- Ti-terminated rock-salt TiN(111) / CsCl-type RuAl(110) junction, listed from the bottom up, matched at 10:6 surface cells, strained by up to 1.2%, each crystal's close-packed rows turned from the last one's by 19°: DFT (r2SCAN) (remark: an idealized interface) net Bader charge per unit area of the lower TiN 6.3 e/nm², net Bader charge per unit area on the top RuAl -6.3 e/nm²
- N-terminated rock-salt TiN(111) / bcc W(110) junction, listed from the bottom up, matched at 9:10 surface cells, strained by up to 0.9%, close-packed rows parallel: DFT (r2SCAN) (remark: an idealized interface) net Bader charge per unit area of the lower TiN -10.8 e/nm², electrons lost per unit area by the upper W (Bader analysis, negative if gained) 10.8 e/nm²